DFT results

[PBEsol] C segregated to the coincidence interface between Ir(111) and Ti(0001), A = 1.02 nm² per solute, coincidence lattice of 16:13 surface meshes, azimuthal rotation 13.9°, Ti strained by 2.7% and 2.7% (remark: not checked against measurements; an idealized interface, with no sites tried inside the Ti; the interface's composition is only metastable; a lower structure may exist): solute trapping energy at the most stable trap site relative to an interstitial site in bulk Ir, negative if trapped = -2.41 eV